Simulation summary

Crystal  Symmetry  Case  Theory  Remark  Result
Ba₃Ga₂O₅Br₂  I4/mmm, no. 139  -  G0W0 from r²SCAN  -  theoretical band gap by G0W0 2.91 eV
diamond NV⁻ center under an applied strain of (+2, +2, −2)%  -  -  Ours   (PBE, 216 sites)  -  zero-field splitting D 1973 MHz; rhombic splitting E 0.261 MHz; contact coupling a of ¹³C at C1 109 MHz; dipolar coupling b of ¹³C at C1 26.0 MHz
K2NiF4-type Sr₂CoO₄  -  -  DFT-r2SCAN  the magnetic order is undecided  largest atomic moment 1.95 μB; magnetisation 0.29 T; size of the spin polarisation at Fermi level 41 %
Sr₂PdAu  Fm-3m, no. 225  (211) surface plane  DFT-r2SCAN  -  work function 2.42 eV
BaPtGe  P2₁3, no. 198  (210) surface plane  DFT-PBE  -  surface energy 0.76 J/m²
RbAlMo₂O₈  C2/m, no. 12  -  DFT-r2SCAN  -  net moment 0.00 μB per atom
4H-SiC grown at T = 1800 °C with anion share 1 and doped with Al to 10^18.5 cm^-3  -  -  HSE06 defect energies in mass action  -  log10 of the holes per cm³ 17.41; log10 of the compensating charge per cm³ 13.12; log10 of the solubility per cm³ 19.80; supersaturation -1.00 eV
Ag₂ZnSiO₄  I-4, no. 82  -  r²SCAN+rVV10  -  net moment 0.00 μB per atom
Mo₄As  P4/nmm, no. 129  -  r²SCAN, with faces that a learned potential relaxed and DFT didn't  -  formation energy of a 5 nm particle, from slabs that a learned potential relaxed and DFT didn't 0.195 eV per atom
CdInBr₃  Pnma, no. 62  -  DFT-HSE06  -  theoretical least direct gap 2.91 eV
CsFeF₄  P4/mmm, no. 123  -  DFT-r2SCAN  -  largest atomic moment 3.94 μB; magnetisation 0.00 T; lead of parallel spins over the best other order -145 meV per magnetic atom
CdTe with 50% ZnTe, doped with 10^20 cm⁻³ P, grown at 1000 °C with anion share 0 and 10^0 bar of hydrogen, annealed at 400 °C  -  -  VASP (PBEsol with hybrid band edges)  in holes, at the solubility limit  log10 of the doping limit per cm³ 18.94
Si: silicon with 2 B added and 3 Si removed, in charge state −1, structure f1046e  -  -  Ours   (PBEsol)  -  energy from the start -0.17 eV
InP containing 1×10¹⁵ cadmium atoms per cm³ and subjected to −0.6% strain  -  -  VASP (r²SCAN)  the next with an even envelope  splitting to the next level 18.3 meV
NaLi₃I₃Cl  Pm-3m, no. 221  -  DFT-HSE06  -  volume 27.0 Å³ per atom
BaYInTe₄  Pnma, no. 62  -  the study of doping limits (r²SCAN+rVV10, against HSE06's band edges)  -  p-type doping limit above the valence-band top 0.12 eV; n-type doping limit below the conduction-band bottom -0.22 eV